{"formula": "AgCdInPo3", "sg": "No. 8", "xc": "r²SCAN+rVV10", "shear modulus [GPa]": 10, "Young's modulus [GPa]": 27}
{"formula": "Bi2(SO3)2(SO4)", "sg": "C2/c", "xc": "HSE06 hybrid DFT", "formation energy [eV/atom]": -1.26}